Within HSE06, CrHgF6 (space group P-1) is found to have a theoretical band gap of 2.92 eV.
double perovskite TiMgLa2O6 (using the r²SCAN-relaxed structure) was studied in G₀W₀@PBE, where its theoretical band gap equals 5.21 eV.
Within r2SCAN+rVV10 with HSE06 band edges, a film of CdSb-type ZnAs(010) on rhombohedral BiFeO3(11-20) is found to have a valence offset (film less substrate) of 2.20 eV and a conduction offset (film less substrate) of -0.27 eV.
The 193Ir Mössbauer effect in Zn5IrY6 (space group Cmmm) was studied in r2SCAN, where its quadrupole splitting (Ir) equals 0.65 mm/s, its field gradient Vzz (Ir) equals 4.04 ×10²¹ V/m² and its field gradient's asymmetry (Ir) equals 0.53.
The 197Au Mössbauer effect in In5Au2Y4 (space group P2/m) was studied in r2SCAN, where its quadrupole splitting (Au) equals 2.63 mm/s, its field gradient Vzz (Au) equals 23.3 ×10²¹ V/m² and its field gradient's asymmetry (Au) equals 0.63.
Ti2CoPt2CuAl2 (space group P-4m2) was studied in r2SCAN+SOC, where its orbital moments (spins along a, Co) equals 0.040 μB, its orbital moments (spins along b, Ti) equals -0.005 μB and its orbital moments (spins along b, Co) equals 0.037 μB.
Within r2SCAN+U, SrEuO2H2Br2 (space group Cm) is found to have a Curie temperature of 1.7 K, a mean field temperature of 2.8 K, a Curie Weiss temperature of 2.8 K, a magnon bandwidth of 0.35 meV, a spin wave stiffness of 0.66 meV Å² and an exchange stiffness of 0.01 pJ/m.
BaFeB2O6 (space group P-1) was studied in r2SCAN+U shifted to the HSE06 gap, where its direct absorption at 589 nm equals 37 per μm.
The 189Os Mössbauer spectrum of Gd3OsO7 (space group Amm2) was studied in r2SCAN, where its quadrupole coupling (Os) equals 8.33 mm/s, its field gradient Vzz (Os) equals 11.7 ×10²¹ V/m² and its field gradient's asymmetry (Os) equals 0.59.
Within r2SCAN, PtRuNb (space group Cmcm) is found to have a field gradient Vzz (Ru) of 0.41 ×10²¹ V/m² and a field gradient's asymmetry (Ru) of 0.60.
Within HSE06, an As vacancy (V(As)) in Na8GeAs4 (space group Fd-3m) is found to have a transition level above valence band (+2/+1) of 0.12 eV, a transition level below conduction band (+2/+1) of 0.58 eV, a transition level above valence band (+1/0) of 0.68 eV and a transition level below conduction band (+1/0) of 0.02 eV.
Within r2SCAN, YTiZn2 (space group P4/mmm) is found to have a Neel temperature of 107 K, a Curie Weiss temperature of -76 K and a slowest magnon speed of 36 km/s.